Ti2AlC (P63/mmc, #194), F_{i} diffusion, at the highest saddle for in-plane diffusion in (001), F coordinated by 1 Al and 1 Ti, host Al displaced off lattice sites by r²SCAN => ħω of F (softer of two modes perpendicular to the path, fixed host) 14 meV, vibrational quantum of F for the higher of two modes orthogonal to the reaction coordinate (rigid host) 64 meV